Q: What does PET-OMAD-S (machine-learned potential) give for Al3InN4 (Pm, no. 6) (under biaxial strain of -1% in the (010) plane)?
A: The cell volume per atom is 11.5 Å³ per atom.

Q: What does PET-OMat-S (machine-learned potential) give for Cd5NiO6 (C2/m, no. 12)?
A: The cell volume per atom is 12.9 Å³ per atom.

Q: What does HISS give for AsBaBi (P2_1/m, no. 11) (with the lattice vectors of BaSbAs) (remark: doubtful)?
A: The electronic density of states near the Fermi level (within about 0.2 eV) is 0.268 states/eV per atom.

Task: estimate the HSE03 result for CsNbS2 (P-6m2, no. 187).
Answer: cell volume per atom 22.2 Å³ per atom

Task: estimate the HSE06 result for CCdScY2 (P4/mmm, no. 123).
Answer: formation energy from the elements -0.51 eV/atom

Q: What does LDA give for LaNi2B2C (I4/mmm)?
A: The cell volume per atom is 11.1 Å³ per atom.

Q: What does PBEsol give for CrIr3 (Pm-3m)?
A: The cell volume per atom is 13.5 Å³ per atom.

Q: What does TM give for iron diarsenide (I4/mcm, no. 140)?
A: The electronic density of states near the Fermi level (within about 0.2 eV) is 0.606 states/eV per atom.

Q: What does r2SCAN+D3(BJ) give for BePbSb2 (I-42d, no. 122) (under biaxial strain of -1% in the (100) plane)?
A: The electronic density of states near the Fermi level (within about 0.2 eV) is 0.104 states/eV per atom, the strain energy is 1.404 meV atom⁻¹ and the direction-averaged in-plane stress σip (positive for tension) is -0.772 GPa.

Q: What does PBEsol give for ZrNi2In (Fm-3m) (on the lattice of TiNi2In) (remark: without LO-TO splitting)?
A: The highest phonon wavenumber at q = 0 (without LO–TO splitting) is 242 1/cm.

Task: estimate the rVV10 result for FORu (P3m1, no. 156).
Answer: total magnetic moment per atom 0.32 Bohr magnetons per atom

Task: estimate the HSE06 result for Ba2GePbZn2 (Amm2, no. 38).
Answer: cell volume per atom 30.7 Å³ per atom